{"formula": "perovskite-type SrTiO₃ with 2 Er on the Ti sublattice and 1 vacancy on the O sublattice per 8 formula units", "case": "lowest-energy configuration found, zero stress, space group P1, pseudocubic axes with a ≤ b ≤ c", "xc": "GGA-PBEsol", "remark": "the same calculation in PBEsol on the r2SCAN+rVV10 structure missed its lab check", "electronic contribution to the permittivity along a": 5.05, "ε_∞ (E ∥ b)": 4.93, "high-frequency dielectric constant along c": 4.78}
{"formula": "rutile TiO₂ with 1 Ti replaced by Bi and 1 by Ta in a supercell of 16 formula units", "case": "lowest-energy configuration in the search, zero-stress geometry, symmetry P1, a ≤ b along the parent rutile axes", "xc": "GGA-PBEsol", "remark": "the same calculation in PBEsol on the r2SCAN+rVV10 structure missed its lab check; the rutile cell can't hold a distortion that may lower it", "electronic contribution to the permittivity along a": 7.17, "ε_∞ (E ∥ b)": 7.18, "high-frequency dielectric constant along c": 8.47}